{"compound": "rhombohedral CoTeS2", "space_group": "R-3m", "system": "substitutional phosphorus on the sulfur site, 12.5% P", "method": "DFT-PBEsol", "near-Fermi-level density of states (DOS, window half-width ≈ 0.4 eV) [states/eV per atom]": 0.492}
{"compound": "Mg3Au2Zn2", "space_group": "Cmmm", "system": "neutral Au-on-Zn antisite, 28-atom cell", "method": "HSE03", "remark": "doubtful", "near-Fermi-level density of states (DOS, window half-width ≈ 0.4 eV) [states/eV per atom]": 0.240}
{"compound": "trigonal NbTa2Hf9O3", "space_group": "P-3m1", "method": "OFR2", "near-Fermi-level density of states (DOS, window half-width ≈ 0.4 eV) [states/eV per atom]": 0.607}
{"compound": "AlB2-type yttrium disilicide", "system": "substitutional platinum on the silicon site, 1 in 16", "method": "r2SCAN+SOC", "near-Fermi-level density of states (DOS, window half-width ≈ 0.4 eV) [states/eV per atom]": 0.408}
{"compound": "cubic InRhRuHf", "space_group": "F-43m", "system": "neutral vacancy on the hafnium sublattice, 32-atom cell", "method": "DFT-r2SCAN", "near-Fermi-level density of states (DOS, window half-width ≈ 0.4 eV) [states/eV per atom]": 0.381}
{"compound": "orthorhombic Co3IrSi2", "space_group": "Pmc21", "method": "DFT-PBEsol", "near-Fermi-level density of states (DOS, window half-width ≈ 0.4 eV) [states/eV per atom]": 0.872, "spin polarization P close to the Fermi level [%]": -7.22, "largest single-site spin moment (m_max) [μ_B]": 0.591}
{"compound": "monoclinic PtLa4SeS2", "space_group": "P2/m", "system": "neutral vacancy on the sulfur sublattice (site 2 of 2), 32-atom cell", "method": "DFT-HSE06", "near-Fermi-level density of states (DOS, window half-width ≈ 0.4 eV) [states/eV per atom]": 0.599}
{"compound": "tetragonal Al3Ir4Hf", "space_group": "P4/mmm", "system": "neutral aluminum-on-hafnium antisite defect, 32-atom cell", "method": "MS0", "near-Fermi-level density of states (DOS, window half-width ≈ 0.4 eV) [states/eV per atom]": 0.265}
{"compound": "NpCuPO", "space_group": "P4/nmm", "system": "neutral O vacancy, 32-atom cell", "method": "DFT-r2SCAN", "near-Fermi-level density of states (DOS, window half-width ≈ 0.4 eV) [states/eV per atom]": 0.361, "spin polarization P close to the Fermi level [%]": 83.90, "net spin magnetisation per cell [μ_B]": 26.19, "largest single-site spin moment (m_max) [μ_B]": 3.364}
{"compound": "monoclinic Pt3CoFe4", "space_group": "C2/m", "system": "substitutional copper on the platinum site (next to 4 Co and 8 Fe), 1 in 12", "method": "DFT-HSE06", "remark": "doubtful: the cells may differ in a second way, such as a distortion that only some of them made, so their differences needn't come from the stated change", "near-Fermi-level density of states (DOS, window half-width ≈ 0.4 eV) [states/eV per atom]": 0.230, "spin polarization P close to the Fermi level [%]": -13.39, "net spin magnetisation per cell [μ_B]": 65.29, "largest single-site spin moment (m_max) [μ_B]": 3.576}
{"compound": "orthorhombic Pt2Pd2CoFe5", "space_group": "Pmm2", "method": "DFT-r2SCAN", "near-Fermi-level density of states (DOS, window half-width ≈ 0.4 eV) [states/eV per atom]": 0.697, "spin polarization P close to the Fermi level [%]": -65.41, "largest single-site spin moment (m_max) [μ_B]": 3.321, "E_mix (ref. Fe5CoPt4 and Fe5CoPd4, both Pmmm) [meV/atom]": -4.207}
{"compound": "Ir6Zn5Ge", "space_group": "Cmmm", "method": "DFT-PBEsol", "near-Fermi-level density of states (DOS, window half-width ≈ 0.4 eV) [states/eV per atom]": 0.505}
{"compound": "cubic cadmium monoxide", "space_group": "Fm-3m", "system": "neutral interstitial lithium, 32-atom cell", "method": "DFT (LDA)", "near-Fermi-level density of states (DOS, window half-width ≈ 0.4 eV) [states/eV per atom]": 0.037}
{"compound": "cubic SnFeMn2", "space_group": "F-43m", "system": "neutral manganese-on-iron antisite defect, 32-atom cell", "method": "DFT-r2SCAN", "near-Fermi-level density of states (DOS, window half-width ≈ 0.4 eV) [states/eV per atom]": 0.815, "spin polarization P close to the Fermi level [%]": -51.61, "net spin magnetisation per cell [μ_B]": 76.05, "largest single-site spin moment (m_max) [μ_B]": 3.656}
{"compound": "HfZrTiTe6", "space_group": "P3m1", "method": "HSE06+D3(BJ)", "near-Fermi-level density of states (DOS, window half-width ≈ 0.4 eV) [states/eV per atom]": 0.216}
{"compound": "tetragonal HfNi2Ge2", "space_group": "I4/mmm", "method": "DFT-PBEsol", "near-Fermi-level density of states (DOS, window half-width ≈ 0.4 eV) [states/eV per atom]": 0.607}
{"compound": "tetragonal Cu3CoTi4", "space_group": "I4mm", "system": "neutral vacancy on the titanium sublattice (site 2 of 3), 32-atom cell", "method": "GAM", "near-Fermi-level density of states (DOS, window half-width ≈ 0.4 eV) [states/eV per atom]": 0.954}
{"compound": "tetragonal Ni2HfSi2", "space_group": "I4/mmm", "system": "substitutional indium on the silicon site, 1 in 10", "method": "BEEF-vdW", "near-Fermi-level density of states (DOS, window half-width ≈ 0.4 eV) [states/eV per atom]": 0.586}
{"compound": "triclinic Al2Au5", "space_group": "P-1", "system": "substitutional tin on the aluminum site, 1 in 8", "method": "vdW-DF", "near-Fermi-level density of states (DOS, window half-width ≈ 0.4 eV) [states/eV per atom]": 0.258}
{"compound": "rhombohedral Mo4Nb3", "space_group": "R-3", "system": "substitutional tantalum on the niobium site, 8.33% Ta", "method": "vdW-DF2", "near-Fermi-level density of states (DOS, window half-width ≈ 0.4 eV) [states/eV per atom]": 0.648}
{"compound": "tetragonal Fe2Y3B2N3", "space_group": "I4/mmm", "system": "neutral vacancy on the iron sublattice, 50-atom cell", "method": "SCAN+rVV10", "near-Fermi-level density of states (DOS, window half-width ≈ 0.4 eV) [states/eV per atom]": 0.268, "spin polarization P close to the Fermi level [%]": -8.76, "net spin magnetisation per cell [μ_B]": 14.87, "largest single-site spin moment (m_max) [μ_B]": 2.108}
{"compound": "monoclinic Cr2TiTe6", "space_group": "C2/m", "method": "OFR2", "near-Fermi-level density of states (DOS, window half-width ≈ 0.4 eV) [states/eV per atom]": 0.434, "spin polarization P close to the Fermi level [%]": 28.93, "largest single-site spin moment (m_max) [μ_B]": 2.946}
{"compound": "A15 Nb3Ge", "space_group": "Pm-3n", "system": "Zn substituting for Nb, 1 in 24", "method": "DFT-r2SCAN", "near-Fermi-level density of states (DOS, window half-width ≈ 0.4 eV) [states/eV per atom]": 0.843}
{"compound": "TiMo3S4Se4", "space_group": "P3m1", "system": "Cl substituting for S (site 1 of 4), 1 in 16", "method": "MVS", "near-Fermi-level density of states (DOS, window half-width ≈ 0.4 eV) [states/eV per atom]": 0.243}